Simulation summary

[r2SCAN+rVV10] LiTl2ScCl6 (space group Fm-3m): density = 4.58 g/cm³, energy above competing phases = -8 meV/atom, cohesive energy = 3.80 eV/atom; vs experiment: LiTl2ScCl6 (phase not stated): density = 4.43 g/cm³ (single crystal, undoped)